Relaxed structures from a DFT study of Mg on Al's site at the Al core of the 30° Shockley partial in AlP (F-43m)

They can include metastable forms and reference structures, such as a clean host or a free molecule. Learned potentials proposed many of the starting structures, and made any amorphous part.

The defect in the dipole's cell (Al287MgP288, net moment 1 μB), relaxed in r2SCAN:
576
Lattice="20.7067 -18.9869 0.9243 19.6401 18.9869 -0.847 0 0 15.4947" pbc="T T T"
P 12.066 9.085 -0.37
Al 27.74 9.873 -0.302
P 16.601 5.921 -0.201
P 23.32 5.914 -0.168
Al 18.842 6.705 -0.168
Al 25.547 6.704 -0.218
P 18.816 9.074 -0.183
P 25.518 9.072 -0.225
Al 14.324 9.86 -0.246
Al 21.052 9.86 -0.176
P 14.352 12.226 -0.223
Al 23.285 13.019 -0.172
P 21.159 2.753 -0.088
Al 23.386 3.545 -0.109
Al 16.668 3.556 -0.134
P 21.056 12.231 -0.144
Al 16.595 13.03 -0.15
P 23.311 15.39 -0.099
Al 14.695 0.405 0.038
Al 21.28 0.385 0.03
P 16.69 15.403 -0.049
Al 18.925 16.205 -0.035
P 12.532 -0.443 0.127
Al 25.931 -2.765 0.223
P 30.57 -3.467 0.343
Al 12.555 -2.817 0.273
Al 10.359 -6.076 0.45
Al 30.547 -5.863 0.442
P 10.396 -3.751 0.454
P 8.101 -6.759 0.573
Al 5.883 -2.793 0.684
Al 32.864 -2.734 0.789
P 5.933 -0.41 0.817
Al 3.774 0.429 0.922
P 39.803 -0.402 1.023
Al 37.577 0.396 1.079
P 33.006 -0.36 1.168
P 4.088 2.785 1.16
Al 6.363 3.555 1.224
P 6.42 5.927 1.324
Al 33.314 3.634 1.428
P 33.349 5.994 1.462
Al 8.682 6.691 1.496
Al 10.945 9.904 1.545
P 9.254 -0.591 1.614
P 11.03 2.716 1.607
P 31.088 2.924 1.576
P 13.215 5.919 1.644
Al 28.881 6.766 1.609
P 28.868 9.124 1.62
Al 13.269 3.549 1.719
P 26.672 5.928 1.712
Al 15.466 6.702 1.725
P 15.453 9.07 1.701
Al 24.402 9.857 1.72
P 24.398 12.226 1.748
P 17.798 2.757 1.824
P 24.509 2.757 1.833
Al 20.033 3.546 1.838
Al 26.728 3.556 1.773
P 19.967 5.914 1.776
Al 22.2 6.701 1.769
P 22.172 9.071 1.757
Al 17.695 9.863 1.753
P 17.713 12.235 1.787
Al 19.951 13.027 1.804
P 29.009 -0.418 1.863
Al 24.644 0.388 1.946
P 20.016 15.401 1.893
Al 22.246 16.206 1.868
P 15.722 -0.398 2.028
P 22.421 -0.407 1.972
Al 11.359 0.388 1.981
Al 17.945 0.394 1.982
P 18.092 -16.214 2.128
Al 20.325 -15.416 2.089
P 20.321 -3.56 2.103
Al 15.849 -2.767 2.132
Al 22.555 -2.774 2.108
P 20.392 -13.042 2.166
Al 22.633 -12.254 2.174
Al 15.94 -12.23 2.227
P 22.656 -9.88 2.2
Al 18.174 -9.082 2.205
Al 24.901 -9.095 2.241
P 18.149 -6.713 2.188
P 24.892 -6.721 2.212
Al 20.384 -5.929 2.17
P 13.632 -3.569 2.231
P 27.095 -3.558 2.186
Al 29.342 -2.741 2.211
Al 31.072 0.644 2.168
P 15.941 -9.863 2.251
Al 13.674 -5.941 2.27
Al 27.139 -5.929 2.276
Al 9.226 -2.896 2.305
P 29.41 -9.907 2.377
Al 11.467 -9.104 2.38
P 11.453 -6.743 2.411
P 31.67 -6.692 2.415
Al 6.982 -5.979 2.52
Al 33.935 -5.935 2.619
P 7.001 -3.613 2.57
Al 7.243 0.399 2.625
P 33.987 -3.562 2.725
Al 36.257 -2.784 2.805
P 2.747 -0.404 2.869
Al 0.533 0.404 2.922
P 36.465 -0.412 3.001
Al 34.245 0.367 3.093
P 7.544 2.72 3.144
P 34.392 2.762 3.32
Al 32.237 6.756 3.418
Al 9.825 3.465 3.479
P 9.819 5.859 3.461
P 29.993 6.03 3.537
P 12.067 9.081 3.506
Al 30.032 3.68 3.551
Al 12.065 6.695 3.56
P 25.525 9.082 3.648
Al 14.32 9.866 3.623
Al 27.75 9.885 3.571
P 14.342 12.242 3.643
P 14.405 2.753 3.695
P 27.856 2.758 3.697
Al 16.657 3.539 3.743
P 16.598 5.906 3.673
P 23.326 5.918 3.705
Al 18.839 6.7 3.707
Al 25.554 6.712 3.652
P 18.82 9.07 3.691
Al 21.056 9.862 3.697
P 21.071 12.235 3.729
Al 16.59 13.028 3.724
Al 23.303 13.03 3.701
Al 27.968 0.371 3.837
P 21.164 2.756 3.784
Al 23.39 3.548 3.762
P 16.65 15.401 3.818
P 23.367 15.408 3.773
Al 18.896 16.202 3.835
P 19.088 -0.403 3.913
P 25.744 -0.407 3.909
Al 14.538 0.394 3.932
Al 21.307 0.39 3.899
P 21.433 -16.209 4.02
Al 23.68 -15.412 4.029
Al 19.198 -2.771 4.031
P 12.278 -0.408 4.047
Al 16.975 -15.421 4.078
P 17.04 -13.042 4.148
P 23.752 -13.04 4.113
Al 19.274 -12.251 4.11
P 19.289 -9.877 4.139
Al 21.528 -9.09 4.134
P 21.511 -6.718 4.114
Al 17.031 -5.931 4.127
Al 23.754 -5.935 4.136
P 16.975 -3.562 4.064
P 23.697 -3.564 4.061
Al 25.94 -2.771 4.092
Al 26.002 -12.254 4.176
P 26.035 -9.877 4.191
Al 14.826 -9.088 4.2
P 14.805 -6.722 4.19
P 28.299 -6.698 4.237
P 30.572 -3.459 4.219
Al 12.491 -2.773 4.152
P 12.6 -9.877 4.287
Al 28.288 -9.086 4.29
Al 10.305 -5.915 4.332
Al 30.549 -5.861 4.321
P 10.257 -3.508 4.343
P 8.094 -6.736 4.447
Al 5.963 -2.789 4.552
Al 32.869 -2.755 4.649
P 6.227 -0.413 4.642
Al 3.959 0.397 4.768
Al 31.126 0.644 4.772
P 39.749 -0.407 4.909
Al 37.534 0.396 4.975
P 4.12 2.766 5.024
P 33.192 -0.426 5.066
Al 6.383 3.544 5.08
P 6.429 5.919 5.185
Al 33.341 3.626 5.281
P 33.36 5.987 5.334
Al 8.685 6.689 5.364
Al 10.944 9.902 5.42
P 10.983 2.685 5.506
P 31.133 2.901 5.467
P 13.203 5.898 5.522
Al 28.88 6.764 5.488
P 28.867 9.122 5.496
Al 13.245 3.523 5.603
Al 26.727 3.555 5.619
P 26.67 5.928 5.583
Al 15.458 6.689 5.594
Al 22.2 6.701 5.64
P 15.45 9.058 5.563
P 22.17 9.069 5.631
Al 17.693 9.858 5.623
Al 24.4 9.854 5.593
P 24.392 12.221 5.628
P 17.802 2.758 5.696
P 24.508 2.757 5.703
Al 20.036 3.546 5.709
P 19.967 5.914 5.65
P 17.715 12.23 5.654
Al 19.953 13.026 5.671
P 20.019 15.4 5.746
Al 22.25 16.21 5.721
P 15.738 -0.404 5.839
P 29.188 -0.356 5.776
Al 17.955 0.394 5.824
Al 24.632 0.388 5.831
P 22.412 -0.408 5.857
P 18.079 -16.215 6.001
Al 20.315 -15.415 5.964
P 20.387 -13.041 6.04
Al 22.628 -12.247 6.048
Al 20.383 -5.93 6.045
P 20.318 -3.561 5.98
Al 15.85 -2.772 5.989
Al 22.55 -2.775 5.976
Al 15.946 -12.23 6.1
P 15.943 -9.863 6.13
P 22.656 -9.874 6.074
Al 18.175 -9.082 6.081
Al 24.903 -9.088 6.117
P 18.148 -6.713 6.067
P 24.899 -6.713 6.086
Al 13.678 -5.947 6.126
P 13.634 -3.578 6.063
P 27.116 -3.538 6.055
Al 29.368 -2.707 6.096
Al 11.235 0.377 6.066
P 29.41 -9.909 6.248
Al 11.466 -9.107 6.221
P 11.455 -6.748 6.216
Al 27.148 -5.916 6.151
P 31.666 -6.695 6.291
Al 6.976 -5.988 6.406
Al 9.197 -2.89 6.407
Al 33.931 -5.943 6.502
P 6.978 -3.627 6.485
P 33.974 -3.568 6.585
Al 36.243 -2.784 6.691
P 2.773 -0.398 6.672
Al 7.117 0.42 6.715
Al 0.553 0.403 6.753
P 36.434 -0.408 6.915
Al 34.222 0.419 7.02
P 7.504 2.754 7.041
P 9.206 -0.581 7.085
P 34.4 2.791 7.201
P 9.81 5.869 7.336
Al 32.234 6.765 7.283
Al 9.801 3.482 7.367
Al 30.013 3.631 7.402
P 30.003 5.994 7.405
Al 12.06 6.695 7.433
P 12.066 9.078 7.378
Al 27.739 9.873 7.443
P 16.6 5.921 7.548
Al 25.547 6.703 7.524
P 25.518 9.071 7.521
Al 14.325 9.85 7.488
P 14.356 12.212 7.502
P 14.429 2.758 7.565
P 27.83 2.782 7.567
Al 23.386 3.545 7.634
Al 16.667 3.556 7.613
P 23.319 5.914 7.579
Al 18.841 6.705 7.58
P 18.815 9.074 7.566
Al 21.051 9.861 7.571
P 21.055 12.231 7.605
Al 16.596 13.026 7.592
Al 23.284 13.019 7.575
P 23.311 15.39 7.65
Al 28.008 0.421 7.67
P 21.159 2.753 7.658
P 16.683 15.398 7.675
Al 18.921 16.202 7.699
P 19.053 -0.401 7.792
P 25.787 -0.399 7.766
Al 14.694 0.405 7.785
Al 21.281 0.385 7.776
P 21.44 -16.211 7.883
Al 23.688 -15.415 7.889
P 16.958 -3.556 7.94
P 23.689 -3.562 7.926
Al 19.188 -2.769 7.905
Al 25.926 -2.769 7.947
P 12.531 -0.443 7.874
Al 16.989 -15.415 7.959
P 17.043 -13.039 8.024
P 23.754 -13.043 7.978
Al 26.006 -12.265 8.043
Al 19.276 -12.249 7.987
P 19.291 -9.876 8.012
Al 21.529 -9.09 8.008
P 21.512 -6.718 7.987
Al 17.021 -5.926 8.001
Al 23.753 -5.933 8.007
Al 12.555 -2.817 8.021
P 26.034 -9.886 8.062
Al 14.816 -9.082 8.073
P 14.789 -6.712 8.067
P 28.293 -6.705 8.112
P 30.554 -3.47 8.101
P 12.581 -9.855 8.159
Al 28.285 -9.093 8.165
Al 10.358 -6.076 8.198
Al 30.543 -5.87 8.203
P 10.396 -3.751 8.203
P 8.1 -6.759 8.32
Al 5.883 -2.793 8.432
Al 32.851 -2.775 8.531
P 5.933 -0.41 8.564
Al 3.774 0.428 8.67
P 39.81 -0.407 8.773
Al 37.587 0.391 8.842
P 33.05 -0.393 8.926
P 4.087 2.783 8.908
Al 6.362 3.553 8.971
P 6.418 5.923 9.071
Al 33.342 3.636 9.16
P 33.352 5.993 9.201
Al 8.68 6.687 9.244
Al 28.878 6.768 9.346
Al 10.942 9.901 9.293
P 9.254 -0.591 9.361
P 11.029 2.716 9.354
P 31.107 2.926 9.352
P 13.214 5.919 9.393
P 15.448 9.076 9.448
P 28.868 9.125 9.365
Al 13.269 3.55 9.467
Al 26.719 3.562 9.508
P 19.965 5.915 9.524
P 26.67 5.932 9.457
Al 15.464 6.707 9.472
Al 22.198 6.703 9.515
P 22.17 9.072 9.504
Al 17.691 9.867 9.5
Al 24.4 9.858 9.466
P 17.707 12.238 9.535
P 24.396 12.227 9.496
P 17.796 2.759 9.572
P 24.505 2.756 9.576
Al 20.031 3.547 9.584
Al 19.946 13.028 9.551
P 20.006 15.401 9.635
Al 22.239 16.204 9.613
P 22.423 -0.408 9.716
P 29.041 -0.417 9.665
Al 11.359 0.388 9.729
Al 17.943 0.395 9.728
Al 24.646 0.387 9.687
Al 20.329 -15.418 9.836
P 20.322 -3.56 9.849
P 15.72 -0.398 9.775
Al 31.112 0.632 9.752
P 18.097 -16.217 9.874
P 20.391 -13.044 9.914
Al 22.632 -12.256 9.921
P 22.652 -9.883 9.947
P 18.149 -6.713 9.935
Al 20.384 -5.929 9.916
P 27.051 -3.562 9.913
Al 15.85 -2.766 9.88
Al 22.557 -2.775 9.85
Al 15.944 -12.23 9.972
P 15.941 -9.863 9.997
Al 18.174 -9.082 9.951
Al 24.896 -9.099 9.988
P 24.883 -6.726 9.958
Al 13.674 -5.941 10.017
Al 27.129 -5.936 10.024
P 13.633 -3.569 9.979
Al 29.295 -2.782 9.972
P 29.407 -9.914 10.125
Al 11.467 -9.104 10.126
Al 9.225 -2.895 10.053
P 11.453 -6.743 10.158
P 31.67 -6.703 10.164
Al 6.98 -5.977 10.267
Al 33.945 -5.945 10.345
P 7 -3.612 10.318
P 34.023 -3.615 10.378
Al 7.243 0.398 10.373
Al 36.24 -2.808 10.534
P 2.748 -0.406 10.618
Al 0.534 0.401 10.673
P 36.462 -0.425 10.752
Al 34.268 0.406 10.861
P 7.544 2.719 10.892
P 34.415 2.793 11.058
Al 9.825 3.465 11.227
P 9.819 5.858 11.209
Al 32.242 6.756 11.161
Al 29.995 3.704 11.292
P 29.991 6.044 11.278
Al 12.064 6.698 11.308
P 12.066 9.082 11.254
Al 27.748 9.888 11.315
P 14.405 2.754 11.443
P 27.833 2.774 11.444
P 16.595 5.912 11.422
Al 25.549 6.716 11.397
P 18.816 9.074 11.439
P 25.524 9.085 11.393
Al 14.317 9.878 11.373
Al 21.053 9.864 11.445
P 14.334 12.25 11.396
Al 23.299 13.03 11.448
P 21.161 2.756 11.529
Al 16.656 3.544 11.491
Al 23.384 3.55 11.506
P 23.324 5.919 11.45
Al 18.837 6.703 11.455
P 21.066 12.238 11.477
Al 16.581 13.035 11.473
P 23.36 15.408 11.52
Al 21.302 0.389 11.641
Al 27.94 0.395 11.597
P 16.641 15.407 11.565
Al 18.885 16.2 11.581
P 19.085 -0.404 11.658
P 25.735 -0.411 11.656
Al 14.538 0.395 11.679
P 21.432 -16.212 11.769
Al 16.997 -15.406 11.824
Al 23.678 -15.416 11.777
P 16.977 -3.562 11.811
P 23.688 -3.566 11.81
Al 19.201 -2.772 11.778
Al 25.929 -2.778 11.841
P 12.278 -0.407 11.795
P 17.045 -13.031 11.896
P 23.747 -13.046 11.861
Al 25.997 -12.263 11.923
Al 19.278 -12.246 11.859
P 19.29 -9.873 11.886
P 26.023 -9.89 11.938
Al 14.827 -9.087 11.946
Al 21.528 -9.089 11.881
P 14.805 -6.722 11.937
P 21.508 -6.718 11.862
Al 17.032 -5.931 11.874
Al 23.751 -5.937 11.884
P 30.433 -3.519 11.926
Al 12.491 -2.772 11.899
P 12.6 -9.877 12.032
Al 28.273 -9.105 12.038
P 28.272 -6.729 11.983
Al 10.305 -5.915 12.079
Al 30.51 -5.877 12.057
P 10.257 -3.508 12.09
P 8.094 -6.733 12.193
Al 5.958 -2.79 12.3
Mg 32.81 -2.782 12.394
P 6.227 -0.414 12.39
Al 3.959 0.395 12.516
P 39.746 -0.408 12.658
Al 37.528 0.393 12.727
Al 31.109 0.675 12.734
P 33.171 -0.323 12.803
P 4.12 2.765 12.773
Al 6.383 3.543 12.828
P 6.429 5.918 12.933
Al 33.352 3.629 13.026
P 33.357 5.991 13.081
Al 8.686 6.69 13.111
P 31.111 2.952 13.201
Al 28.874 6.775 13.234
P 28.866 9.13 13.24
Al 10.945 9.915 13.165
P 10.984 2.686 13.254
P 13.203 5.901 13.27
P 26.665 5.937 13.329
Al 15.456 6.698 13.344
P 15.446 9.069 13.317
Al 24.4 9.854 13.341
P 17.802 2.758 13.442
P 24.497 2.758 13.449
Al 13.245 3.525 13.351
Al 26.709 3.567 13.374
P 19.967 5.914 13.397
Al 22.2 6.701 13.388
P 22.169 9.07 13.378
Al 17.689 9.863 13.372
P 17.71 12.235 13.403
P 24.392 12.221 13.375
Al 19.948 13.029 13.421
P 29.15 -0.371 13.518
Al 20.036 3.546 13.457
P 20.01 15.403 13.497
Al 22.243 16.209 13.47
P 15.738 -0.404 13.586
P 22.4 -0.41 13.6
Al 17.955 0.394 13.571
Al 24.614 0.388 13.576
Al 20.315 -15.415 13.713
P 20.319 -3.561 13.73
Al 15.851 -2.772 13.736
Al 22.552 -2.777 13.731
P 18.079 -16.214 13.751
P 20.387 -13.041 13.789
Al 15.946 -12.227 13.848
Al 22.627 -12.248 13.796
P 22.653 -9.875 13.822
Al 18.175 -9.081 13.829
P 18.148 -6.712 13.815
P 24.892 -6.716 13.835
Al 20.383 -5.931 13.794
P 13.634 -3.578 13.81
P 27.086 -3.542 13.817
Al 29.343 -2.745 13.824
Al 11.236 0.377 13.814
P 15.942 -9.86 13.877
Al 24.899 -9.091 13.865
Al 13.678 -5.946 13.874
Al 27.141 -5.921 13.898
P 29.412 -9.91 13.995
Al 11.467 -9.108 13.968
P 11.456 -6.748 13.962
P 31.67 -6.684 14.029
Al 6.976 -5.988 14.154
P 6.977 -3.628 14.231
Al 9.196 -2.89 14.154
Al 33.938 -5.909 14.266
P 34.034 -3.57 14.429
P 2.772 -0.398 14.42
Al 36.247 -2.786 14.462
Al 0.551 0.403 14.499
Al 7.118 0.42 14.462
P 36.405 -0.398 14.657
P 9.206 -0.581 14.832
Al 34.193 0.468 14.774
P 7.505 2.755 14.789
P 34.399 2.827 14.964
Al 32.234 6.765 15.036
Al 9.801 3.484 15.115
P 9.812 5.872 15.085
P 29.995 6.012 15.149
Al 29.99 3.654 15.163
Al 12.061 6.701 15.181
P 14.43 2.758 15.313
P 27.815 2.785 15.308
Al 27.971 0.421 15.416
P 19.052 -0.402 15.539
P 25.758 -0.399 15.506
P 21.439 -16.21 15.633
Al 23.687 -15.414 15.637
Al 16.99 -15.403 15.708
P 23.755 -13.042 15.726
Al 19.278 -12.245 15.734
P 21.513 -6.717 15.736
Al 17.021 -5.926 15.75
P 16.958 -3.556 15.688
P 23.692 -3.561 15.685
Al 19.188 -2.769 15.654
P 17.046 -13.03 15.772
Al 26.007 -12.264 15.79
P 19.293 -9.873 15.761
P 26.036 -9.885 15.809
Al 14.816 -9.081 15.822
Al 21.53 -9.088 15.757
P 14.789 -6.712 15.815
Al 23.754 -5.932 15.758
P 12.581 -9.854 15.907
Al 28.287 -9.09 15.908
P 28.297 -6.702 15.857
